DFT results

Compound & Symmetry & Functional & Result \\
\hline
LuAgSe$_{2}$ & #19 & r²SCAN & first-neighbor distance r(Ag–Se) 2.71 Å; first-neighbor distance r(Lu–Se) 2.80 Å \\
Cs$_{2}$AgMnSe$_{4}$ & #70 & r²SCAN+rVV10 & first-neighbor distance r(Mn–Se) 2.29 Å; first-neighbor distance r(Ag–Se) 2.60 Å; first-neighbor distance r(Cs–Se) 3.55 Å \\
Hf$_{3}$Ru$_{3}$Ge$_{2}$Si & #189 & r²SCAN & first-neighbor distance r(Ru–Si) 2.45 Å; first-neighbor distance r(Ru–Ge) 2.60 Å; first-neighbor distance r(Hf–Ge) 2.74 Å \\
Y2MgRu3 & P63/mmc & r²SCAN & smallest ruthenium–ruthenium separation d$_{min}$ 2.63 Å; first-neighbor distance r(Mg–Ru) 2.73 Å; first-neighbor distance r(Y–Ru) 3.13 Å \\
AgPtPS2 & Cmc21 & r²SCAN & first-neighbor distance r(P–S) 2.10 Å; first-neighbor distance r(Pt–P) 2.38 Å; first-neighbor distance r(Ag–S) 2.43 Å \\
Ga2SSeTe & Cc, #9 & r²SCAN+rVV10 & first-neighbor distance r(Ga–S) 2.33 Å; first-neighbor distance r(Ga–Se) 2.34 Å; first-neighbor distance r(Ga–Te) 2.60 Å \\
Tl$_{5}$BrCl$_{5}$ & #12 & r²SCAN+rVV10 & first-neighbor distance r(Tl–Cl) 2.94 Å; first-neighbor distance r(Tl–Br) 3.05 Å \\
Mg$_{2}$CdZnSe$_{4}$ & #121 & r²SCAN+rVV10 & first-neighbor distance r(Zn–Se) 2.45 Å; first-neighbor distance r(Mg–Se) 2.56 Å; first-neighbor distance r(Cd–Se) 2.65 Å \\
K$_{3}$Be$_{2}$F$_{8}$ & #166 & r²SCAN & first-neighbor distance r(Be–F) 1.54 Å; first-neighbor distance r(K–F) 2.65 Å \\
HfZrON2 & I4mm & r²SCAN & first-neighbor distance r(Hf–O) 1.94 Å; first-neighbor distance r(Zr–O) 1.96 Å; first-neighbor distance r(Hf–N) 2.14 Å \\
Sc$_{3}$CoIr$_{2}$ & #164 & r²SCAN & first-neighbor distance r(Sc–Co) 2.74 Å; first-neighbor distance r(Sc–Ir) 2.75 Å \\
Ta$_{2}$Nb$_{4}$Ga$_{3}$C$_{3}$ & #15 & r²SCAN & first-neighbor distance r(Ta–C) 2.16 Å; first-neighbor distance r(Nb–C) 2.19 Å; first-neighbor distance r(Ta–Ga) 2.81 Å \\
BaGeSb & P-6m2 & r²SCAN+rVV10 & first-neighbor distance r(Ge–Sb) 2.81 Å; first-neighbor distance r(Ba–Ge) 3.69 Å \\
Mo$_{3}$AlB$_{4}$ & #47 & r²SCAN & smallest boron–boron separation d$_{min}$ 1.81 Å; first-neighbor distance r(Mo–B) 2.27 Å; first-neighbor distance r(Al–B) 2.32 Å \\
KPdPS4 & I4/mcm & r²SCAN+rVV10 & first-neighbor distance r(P–S) 2.05 Å; first-neighbor distance r(Pd–S) 2.33 Å; first-neighbor distance r(K–S) 3.28 Å \\
Sc$_{3}$Ru$_{2}$Ag & #123 & r²SCAN & first-neighbor distance r(Sc–Ru) 2.71 Å; first-neighbor distance r(Sc–Ag) 2.98 Å \\
Zr$_{4}$AlSi & #97 & r²SCAN & first-neighbor distance r(Al–Si) 2.69 Å; first-neighbor distance r(Zr–Al) 2.87 Å \\
Sc$_{4}$AsSe$_{4}$ & #87 & r²SCAN & first-neighbor distance r(Sc–As) 2.61 Å; first-neighbor distance r(Sc–Se) 2.71 Å \\
MgNiAs & R-3m & r²SCAN & first-neighbor distance r(Ni–As) 2.41 Å; first-neighbor distance r(Mg–Ni) 2.63 Å; first-neighbor distance r(Mg–As) 2.64 Å \\
Pt$_{2}$InGe$_{2}$ & #12 & r²SCAN & smallest germanium–germanium separation d$_{min}$ 2.52 Å; first-neighbor distance r(Pt–Ge) 2.53 Å; first-neighbor distance r(Pt–In) 2.82 Å \\
CuGeAsSe & #160 & r²SCAN & first-neighbor distance r(Cu–As) 2.36 Å; first-neighbor distance r(Ge–Se) 2.37 Å \\
LiMnAs & #129 & r²SCAN & first-neighbor distance r(Mn–As) 2.56 Å; first-neighbor distance r(Li–As) 2.65 Å \\
K$_{4}$(O$_{2}$)$_{6}$Br & #204 & r²SCAN & smallest oxygen–oxygen separation d$_{min}$ 1.26 Å; first-neighbor distance r(K–O) 2.78 Å; first-neighbor distance r(K–Br) 3.64 Å \\
YCuSnSeS2 & Cmcm & r²SCAN & first-neighbor distance r(Cu–S) 2.30 Å; first-neighbor distance r(Cu–Se) 2.50 Å; first-neighbor distance r(Y–S) 2.74 Å; first-neighbor distance r(Sn–S) 2.97 Å \\
LaPdPtZn$_{2}$ & #44 & r²SCAN & first-neighbor distance r(Pd–Zn) 2.51 Å; first-neighbor distance r(Pt–Zn) 2.53 Å; smallest zinc–zinc separation d$_{min}$ 2.59 Å; first-neighbor distance r(La–Pt) 3.03 Å \\
BaAgAuTe$_{2}$ & #67 & r²SCAN+rVV10 & first-neighbor distance r(Au–Te) 2.59 Å; first-neighbor distance r(Ag–Te) 2.95 Å; first-neighbor distance r(Ba–Te) 3.58 Å \\
Rb$_{2}$Pu$_{2}$O$_{7}$ & #74 & r²SCAN+U & first-neighbor distance r(Pu–O) 1.80 Å; first-neighbor distance r(Rb–O) 2.75 Å \\
CsCaYF$_{6}$ & #74 & r²SCAN & first-neighbor distance r(Y–F) 2.16 Å; first-neighbor distance r(Ca–F) 2.19 Å; first-neighbor distance r(Cs–F) 2.88 Å \\
Np$_{2}$NCl$_{3}$ & #12 & r²SCAN & first-neighbor distance r(Np–N) 2.28 Å; first-neighbor distance r(Np–Cl) 2.83 Å \\
Rh$_{2}$NbIn & #139 & r²SCAN & first-neighbor distance r(Rh–In) 2.79 Å; first-neighbor distance r(Rh–Nb) 2.79 Å \\
Ba$_{2}$AcMoO$_{6}$ & #14 & r²SCAN+U & first-neighbor distance r(Mo–O) 1.93 Å; first-neighbor distance r(Ac–O) 2.43 Å; first-neighbor distance r(Ba–O) 2.69 Å \\
RbAg$_{2}$Br$_{4}$ & #131 & r²SCAN+rVV10 & first-neighbor distance r(Ag–Br) 2.63 Å; first-neighbor distance r(Rb–Br) 3.45 Å \\